When rhombohedral Sc₂YAlO₆ (R3̄) is calculated with r2SCAN meta-GGA, the formation energy per atom is -3.6 eV atom⁻¹.

We ran mBEEF on monoclinic K₂YBiSe₂S₂ (P2/m) and found that its formation energy per atom is -1.5 eV atom⁻¹.

When Nb4VCrC2N4 (Cm) is calculated with PET-OMat-S (machine-learned potential), the formation energy per atom is -0.7 eV atom⁻¹.

We ran r2SCAN meta-GGA on tetragonal CdSn₄Te₅ (I4) and found that its formation energy per atom is -0.3 eV atom⁻¹.

When orthorhombic CaMgSe₂ (Cmcm) is calculated with DFT (PBEsol), the formation energy per atom is -1.6 eV atom⁻¹.

We ran HSE06 hybrid DFT on hexagonal SrAg₃Si₂ (P6/mmm) (remark: doubtful: it includes the strain energy of another functional's geometry) and found that its formation energy per atom is 0.0 eV atom⁻¹.

When monoclinic CuAgBi₂O₄ (C2/m) is calculated with r2SCAN+rVV10, the formation energy per atom is -0.9 eV atom⁻¹.

When monoclinic TiTe₃ (P2₁/m) is calculated with rVV10, the formation energy per atom is -0.4 eV atom⁻¹.

We ran MS2 on rhombohedral In₄AlAsBi₄ (R3m) (remark: doubtful: it includes the strain energy of another functional's geometry) and found that its formation energy per atom is 0.0 eV atom⁻¹.

When trigonal Al₃NP₂ (P3m1) is calculated with SCAN (remark: doubtful: it includes the strain energy of another functional's geometry), the formation energy per atom is -0.7 eV atom⁻¹.

We ran SevenNet-l3i5 (machine-learned potential) on CsIrS2 (R-3m) and found that its formation energy per atom is -0.6 eV atom⁻¹.

We ran DFT (PBEsol) on cubic Sr₂ZrAlO₆ (Fm3̄m) and found that its formation energy per atom is -3.1 eV atom⁻¹.

We ran r2SCAN+rVV10 on Y3SnSb4 (Pm-3m) (remark: doubtful: it includes the strain energy of another functional's geometry) and found that its formation energy per atom is -1.0 eV atom⁻¹.

When AlB2-type YB₂ (P6/mmm) is calculated with HSE06 hybrid DFT, the formation energy per atom is -0.6 eV atom⁻¹.

We ran PBEsol+D3(BJ) on triclinic Mg₂Cd₂SeS₃ (P1) (remark: doubtful: it includes the strain energy of another functional's geometry) and found that its formation energy per atom is -1.0 eV atom⁻¹.

When orthorhombic BaCu₂O₃ (Cmmm) is calculated with DFT-LDA (remark: doubtful: it includes the strain energy of another functional's geometry), the formation energy per atom is -1.5 eV atom⁻¹.